DFT results

r²SCAN+rVV10 run on NiHfSnS3 [Cmcm] finished: Ni 3d orbital occupancy per atom = 8.8, centroid of the occupied Ni 3d PDOS (E_VBM = 0) = -2.09 eV, Hf 5d orbital occupancy per atom = 2.8, Sn 5s orbital occupancy per atom = 1.9, centroid of the occupied Sn 5s PDOS (E_VBM = 0) = -6.62 eV, Sn 5p orbital occupancy per atom = 1.8
r2SCAN meta-GGA run on Sc2Zn16Ge [R3m] finished: spectral position of the reflectivity minimum = 550 nm, dip reflectance = 59 %